Computed values

compound	space group	system	method	remark	result
α-cristobalite SiO2(101) with 4.9 single silanols per nm²	-	reaction O-AlMe(OH)* + H2O → O-Al(OH)2* + CH4 (co-reactant's ligand exchange; following O-H* + AlMe3 → O-AlMe2* + CH4 and then O-AlMe2* + H2O → O-AlMe(OH)* + CH4; the grafted Al is bonded to one O and one OH of the surface), 1.63 nm² cell	r2SCAN+rVV10	not checked against measurements; includes a rearrangement of the surface	adsorption energy before reaction (negative if bound) -1.12 eV
monoclinic HfO2	P21/c	Ta_Hf–Sr_Hf center, charge -2, spin 1/2, about C1 symmetry, nucleus: O with 1 Hf at 1.98 Å, 1 Ta at 2.00 Å and 1 Sr at 2.43 Å, 2.0 Å from the atom with the most spin	r2SCAN on HSE06 geometries	-	net spin on the atom (in its Voronoi cell) 0.039 electrons